Simulation summary

When Y2RhSe (#166) is calculated with r²SCAN, the density is 6.27 g/cm³, the signed distance to the hull of all other phases (positive above) is 85 meV per atom, the E_coh is 5.43 eV per atom and the density of states at the Fermi energy is 0.58 per eV per atom.